| formula | space group | system | theory | calculated band gap [eV] |
|---|---|---|---|---|
| germanium phosphide (GeP) | - | sheet, +2.25% biaxial strain in its plane | HSE06 | 2.32 |
| Al2SeS | P-6m2 | +0.8% biaxial strain in the (0001) plane | GW (G0W0@PBE) | 2.08 |
| Si2N2O | Cmc21 | -1% uniaxial strain along [001] | PBEsol | 5.00 |
| Al2B2N3Sb | Amm2 | at 2 GPa | LDA | 0.00 |